Simulation summary

[DFT (r2SCAN)] Y2MnFeGe2C (Cm): plasma frequency = 1.86 eV, rms Fermi velocity = 2.35 ×10⁵ m/s, resistivity times mean free path = 35.5 ×10⁻¹⁶ Ω m², lowest plasma frequency = 1.74 eV, highest plasma frequency = 2.06 eV, resistivity times mean free path along best axis = 28.5 ×10⁻¹⁶ Ω m²
[DFT (r2SCAN)] CaBi2NpO8 (Cmmm): plasma frequency = 1.34 eV, rms Fermi velocity = 2.63 ×10⁵ m/s, resistivity times mean free path = 86.0 ×10⁻¹⁶ Ω m², lowest plasma frequency = 0.70 eV, highest plasma frequency = 2.04 eV, resistivity times mean free path along best axis = 42.6 ×10⁻¹⁶ Ω m²
[DFT (r2SCAN)] Y2TaIr4Ge3 (P-4m2): plasma frequency = 2.36 eV, rms Fermi velocity = 2.73 ×10⁵ m/s, resistivity times mean free path = 26.6 ×10⁻¹⁶ Ω m², lowest plasma frequency = 1.42 eV, highest plasma frequency = 2.71 eV, resistivity times mean free path along best axis = 20.3 ×10⁻¹⁶ Ω m²
[DFT (r2SCAN)] Ta3Ni20B6 (Fm-3m): plasma frequency = 2.45 eV, rms Fermi velocity = 1.83 ×10⁵ m/s, resistivity times mean free path = 16.6 ×10⁻¹⁶ Ω m²
[DFT (r2SCAN)] Ba2IrO3 (Immm): plasma frequency = 3.05 eV, rms Fermi velocity = 4.84 ×10⁵ m/s, resistivity times mean free path = 25.8 ×10⁻¹⁶ Ω m², lowest plasma frequency = 0.18 eV, highest plasma frequency = 5.23 eV, resistivity times mean free path along best axis = 8.79 ×10⁻¹⁶ Ω m²
[DFT (r2SCAN)] Co3ZnB2 (C2/m): plasma frequency = 2.00 eV, rms Fermi velocity = 2.06 ×10⁵ m/s, resistivity times mean free path = 27.2 ×10⁻¹⁶ Ω m², lowest plasma frequency = 1.00 eV, highest plasma frequency = 2.82 eV, resistivity times mean free path along best axis = 15.0 ×10⁻¹⁶ Ω m²
[DFT (r2SCAN)] IrInGa (P-62m): plasma frequency = 4.65 eV, rms Fermi velocity = 6.13 ×10⁵ m/s, resistivity times mean free path = 15.0 ×10⁻¹⁶ Ω m², lowest plasma frequency = 4.49 eV, highest plasma frequency = 4.73 eV, resistivity times mean free path along best axis = 14.8 ×10⁻¹⁶ Ω m²
[DFT (r2SCAN)] Hf3Zr4Fe2 (P-1): plasma frequency = 1.83 eV, rms Fermi velocity = 1.61 ×10⁵ m/s, resistivity times mean free path = 25.4 ×10⁻¹⁶ Ω m², lowest plasma frequency = 1.65 eV, highest plasma frequency = 2.08 eV, resistivity times mean free path along best axis = 20.4 ×10⁻¹⁶ Ω m²
[DFT (r2SCAN)] La2GaGe6 (C2/m): plasma frequency = 3.06 eV, rms Fermi velocity = 5.56 ×10⁵ m/s, resistivity times mean free path = 31.1 ×10⁻¹⁶ Ω m², lowest plasma frequency = 1.96 eV, highest plasma frequency = 3.88 eV, resistivity times mean free path along best axis = 20.2 ×10⁻¹⁶ Ω m²
[DFT (r2SCAN)] HfZrTiAg (P4mm): plasma frequency = 2.78 eV, rms Fermi velocity = 2.95 ×10⁵ m/s, resistivity times mean free path = 21.2 ×10⁻¹⁶ Ω m², lowest plasma frequency = 2.24 eV, highest plasma frequency = 3.01 eV, resistivity times mean free path along best axis = 18.4 ×10⁻¹⁶ Ω m²
[DFT (r2SCAN)] YCu8Ag3 (R3m): plasma frequency = 3.82 eV, rms Fermi velocity = 4.65 ×10⁵ m/s, resistivity times mean free path = 18.7 ×10⁻¹⁶ Ω m², lowest plasma frequency = 3.63 eV, highest plasma frequency = 4.17 eV, resistivity times mean free path along best axis = 18.5 ×10⁻¹⁶ Ω m²
[DFT (r2SCAN)] Pd2Au2Zn (C2/m): plasma frequency = 6.12 eV, rms Fermi velocity = 8.64 ×10⁵ m/s, resistivity times mean free path = 11.7 ×10⁻¹⁶ Ω m², lowest plasma frequency = 5.42 eV, highest plasma frequency = 6.83 eV, resistivity times mean free path along best axis = 9.61 ×10⁻¹⁶ Ω m²
[DFT (r2SCAN)] Ni2AuAl (Pmmn): plasma frequency = 4.83 eV, rms Fermi velocity = 5.23 ×10⁵ m/s, resistivity times mean free path = 11.5 ×10⁻¹⁶ Ω m², lowest plasma frequency = 4.37 eV, highest plasma frequency = 5.15 eV, resistivity times mean free path along best axis = 9.87 ×10⁻¹⁶ Ω m²
[DFT (r2SCAN)] Y2Ni4As3P (P-4m2): plasma frequency = 3.92 eV, rms Fermi velocity = 5.39 ×10⁵ m/s, resistivity times mean free path = 18.2 ×10⁻¹⁶ Ω m², lowest plasma frequency = 2.99 eV, highest plasma frequency = 4.31 eV, resistivity times mean free path along best axis = 14.6 ×10⁻¹⁶ Ω m²
[DFT (r2SCAN)] TaPt8Ga2 (C2/m): plasma frequency = 3.07 eV, rms Fermi velocity = 2.84 ×10⁵ m/s, resistivity times mean free path = 16.7 ×10⁻¹⁶ Ω m², lowest plasma frequency = 2.81 eV, highest plasma frequency = 3.25 eV, resistivity times mean free path along best axis = 14.8 ×10⁻¹⁶ Ω m²
[DFT (r2SCAN)] Zr3Ru2Cu (P4/mmm): plasma frequency = 4.04 eV, rms Fermi velocity = 4.47 ×10⁵ m/s, resistivity times mean free path = 15.1 ×10⁻¹⁶ Ω m², lowest plasma frequency = 2.98 eV, highest plasma frequency = 4.48 eV, resistivity times mean free path along best axis = 12.3 ×10⁻¹⁶ Ω m²
[DFT (r2SCAN)] Na3Pd5F12 (C2/m): plasma frequency = 0.83 eV, rms Fermi velocity = 2.06 ×10⁵ m/s, resistivity times mean free path = 147 ×10⁻¹⁶ Ω m², lowest plasma frequency = 0.05 eV, highest plasma frequency = 1.29 eV, resistivity times mean free path along best axis = 61.6 ×10⁻¹⁶ Ω m²
[DFT (r2SCAN)] ordered Zr0.125Ti0.875N (Fm-3m): plasma frequency = 7.08 eV, rms Fermi velocity = 6.78 ×10⁵ m/s, resistivity times mean free path = 6.86 ×10⁻¹⁶ Ω m²
[DFT (r2SCAN)] Sc4AgGa3 (P4/mmm): plasma frequency = 2.93 eV, rms Fermi velocity = 3.24 ×10⁵ m/s, resistivity times mean free path = 20.6 ×10⁻¹⁶ Ω m², lowest plasma frequency = 2.90 eV, highest plasma frequency = 3.00 eV, resistivity times mean free path along best axis = 20.2 ×10⁻¹⁶ Ω m²
[r2SCAN+U] CaYMn2O6 (Pmn2_1): plasma frequency = 2.60 eV, rms Fermi velocity = 4.33 ×10⁵ m/s, resistivity times mean free path = 33.9 ×10⁻¹⁶ Ω m², lowest plasma frequency = 2.23 eV, highest plasma frequency = 2.80 eV, resistivity times mean free path along best axis = 29.5 ×10⁻¹⁶ Ω m²
[DFT (r2SCAN)] HfTiRh4Zn2 (P4/mmm): plasma frequency = 2.49 eV, rms Fermi velocity = 5.13 ×10⁵ m/s, resistivity times mean free path = 43.2 ×10⁻¹⁶ Ω m², lowest plasma frequency = 2.39 eV, highest plasma frequency = 2.67 eV, resistivity times mean free path along best axis = 37.8 ×10⁻¹⁶ Ω m²
[DFT (r2SCAN)] Nb4CP2 (P-62m): plasma frequency = 2.86 eV, rms Fermi velocity = 2.93 ×10⁵ m/s, resistivity times mean free path = 19.3 ×10⁻¹⁶ Ω m², lowest plasma frequency = 2.53 eV, highest plasma frequency = 3.44 eV, resistivity times mean free path along best axis = 13.3 ×10⁻¹⁶ Ω m²
[r2SCAN+rVV10] La3N2 (R-3m): plasma frequency = 3.20 eV, rms Fermi velocity = 3.78 ×10⁵ m/s, resistivity times mean free path = 19.2 ×10⁻¹⁶ Ω m², lowest plasma frequency = 2.52 eV, highest plasma frequency = 3.49 eV, resistivity times mean free path along best axis = 16.5 ×10⁻¹⁶ Ω m²
[DFT (r2SCAN)] La6PdSn2 (P-62m): plasma frequency = 1.36 eV, rms Fermi velocity = 1.60 ×10⁵ m/s, resistivity times mean free path = 47.0 ×10⁻¹⁶ Ω m², lowest plasma frequency = 1.12 eV, highest plasma frequency = 1.74 eV, resistivity times mean free path along best axis = 31.1 ×10⁻¹⁶ Ω m²